[LDA] heazlewoodite-type trinickel diselenide, (0001) in-plane biaxial strain of -1%: electronic density of states near the Fermi level (within about 0.2 eV) = 0.408 states/eV per atom, strain-induced change in total energy = 2.518 meV atom⁻¹, mean in-plane stress (negative in compression) = -3.039 GPa
[HSE06@PBE] tetragonal zirconium oxide, (110) in-plane biaxial strain of -0.75%: computed band gap E_g = 6.04 eV; vs lab value: unstrained ZrO2 (tetragonal, P42/nmc): band gap = 5.8 eV
[PBE] ordered Nb₀.₅Ta₀.₅ (Cmmm), at the lattice parameters of NbMo: electronic density of states near the Fermi level (within about 0.2 eV) = 1.307 states/eV per atom, average Fermi velocity = 5.684 10⁵ m/s
[SevenNet-0 (machine-learned potential)] ordered PbHf₀.₅Ti₀.₅O₃ (R3m) (remark: without LO-TO splitting): maximum zone-center phonon frequency (no LO-TO splitting) = 773 cm-1
[r²SCAN] NbBGe₂ (P3m1), at the lattice parameters of VBGe₂ (remark: without LO-TO splitting): maximum zone-center phonon frequency (no LO-TO splitting) = 426 cm-1
[PBEsol] Ag3In3SnSb (Pmm2), -1.2% uniaxial strain along [010]: longest Ag bond length in the first coordination shell = 3.163 Å, mean lateral strain ε_lat = 0.483 %
[PBEsol] AlCrMo (I4mm): electronic density of states near the Fermi level (within about 0.2 eV) = 0.891 states/eV per atom, average Fermi velocity = 2.762 10⁵ m/s
[PET-MAD-S 1.6 (machine-learned potential)] MoPdS₄ (Imma): mean atomic volume = 19.2 Å³ per atom
[r²SCAN] Pt2Mo-type Ni₂V (Immm), ε_[100] = +2%, uniaxial: lowest q = 0 optical phonon frequency ν_opt (minus sign if imaginary) = 193.5 cm-1
[MACE-MPA-0 (machine-learned potential)] PdPtNi₂ (P4/mmm): mean atomic volume = 13.3 Å³ per atom
[r2SCAN+rVV10] ScBN₂ (P6̄m2) (remark: doubtful): electronic density of states near the Fermi level (within about 0.2 eV) = 0.220 states/eV per atom
[PBE] Cr₃KO₈ (C2/m), ε_[001] = -1%, uniaxial: net magnetic moment μ = 0.25 μB per atom
[PBE] Cd4HgSe5 (I-4): Hill shear modulus = 13.89 GPa, aggregate Young's modulus Y (VRH) = 37.83 GPa, single-crystal elastic constant C11 = 60.81 GPa, single-crystal elastic constant C12 = 36.24 GPa, single-crystal elastic constant C13 = 40.26 GPa
[PET-MAD-S 1.6 (machine-learned potential)] cubic zinc(II) sulfide, shear strain of +0.75% between the [001] and [110] directions: lowest q = 0 optical phonon frequency ν_opt (minus sign if imaginary) = 276.2 cm-1
[PBEsol] Ni₃PtRu₄ (P4/mmm): mean atomic volume = 12.5 Å³ per atom
[MACE-MPA-0 (machine-learned potential)] WTi3O8 (Cm), -2.4% biaxial strain in the (001) plane, other dimensions held: strain-induced change in total energy = 14.59 meV atom⁻¹, mean in-plane stress (negative in compression) = -8.402 GPa
[PBE] ordered Sn₀.₃₇₅Ge₀.₃₇₅Si₀.₂₅ (P3m1), (112̄0) in-plane biaxial strain of +1%: electronic density of states near the Fermi level (within about 0.2 eV) = 0.067 states/eV per atom
[r²SCAN] ZnCd₂Te₃ (Imm2): ρ_calc = 5.665 g/cm³, nearest-neighbor distance averaged over all atoms = 2.714 Å, length of lattice vector a = 4.516 Å, cell parameter along the b axis = 13.59 Å, cell length c = 6.430 Å, avg. NN distance at the Te site (4 neighbors) = 2.777 Å
[PBEsol] TiCoZn2 (P4/mmm): electronic density of states near the Fermi level (within about 0.2 eV) = 0.935 states/eV per atom, average Fermi velocity = 2.888 10⁵ m/s
[r²SCAN] Pd5NiGe3 (Amm2): ΔE_f = -0.49 eV per atom
[PBEsol] WVC₂ (Pmm2): electronic density of states near the Fermi level (within about 0.2 eV) = 0.734 states/eV per atom, average Fermi velocity = 3.036 10⁵ m/s, Hill shear modulus = 203.8 GPa, aggregate Young's modulus Y (VRH) = 510.9 GPa, VRH Poisson's ratio = 0.254, v_L (polycrystal) = 7.468 km s⁻¹
[PBEsol] beta′-ZnAu (remark: without LO-TO splitting): maximum zone-center phonon frequency (no LO-TO splitting) = 146 cm-1
[r²SCAN] ordered In₀.₇₅Ga₀.₂₅Se₀.₇₅S₀.₂₅, sheet, strained +0.75% along both in-plane axes: m_e* = 0.22 m0
[LDA] ZrNbCN (P4/mmm), at p = 4 GPa: computed band gap E_g = 0.00 eV
[LAK] WTaGe (P3m1): mean atomic volume = 17.8 Å³ per atom
[PBE+U] Ni₁₂Pt₄La₃Eu₄ (I4̄2m): net magnetic moment μ = 1.20 μB per atom
[PET-OMAD-S (machine-learned potential)] InYN₂ (P2₁/m): bulk modulus B = 164 GPa
[PBEsol] ordered Ge₀.₅Si₀.₅O₂ (F4̄3m) (remark: doubtful): hole effective mass (harmonic mean over directions) = 1.669 m0
[LDA] SbB₂N₃ (P3m1): electronic density of states near the Fermi level (within about 0.4 eV) = 0.107 states/eV per atom
[PBE] Hf₃CN₂ (P3̄m1), (0001) in-plane biaxial strain of -0.8%: mean atomic volume = 11.9 Å³ per atom
[LDA] CdCu₂O₄ (I4₁/amd), at the lattice parameters of Cu₂ZnO₄: nearest-neighbor distance averaged over all atoms = 1.863 Å, avg. NN distance at the Cd site (4 neighbors) = 2.097 Å
[PBE+U] Ni₄GdB (P6/mmm): net magnetic moment μ = 1.17 μB per atom; vs lab value: saturation moment per atom = 1.23 μB